Simulation summary

| Formula | System | Functional | Remark | Al 2p3/2 photoelectron peak position on a vacuum-referenced binding-energy scale calibrated with one experimental line [eV] |
|---|---|---|---|---|
| a-Al2O3 functionalized with OH at 7.2 groups/nm² | surface Al atom (bonded to 6 O; 2.8 Å below the surface's top heavy atom) | r2SCAN ΔSCF on r2SCAN+rVV10 geometries | one small patch, and a learned potential made the glass; the surface is metastable, as it has a lower form; its calibration, in a metal, may not carry over | 79.67 |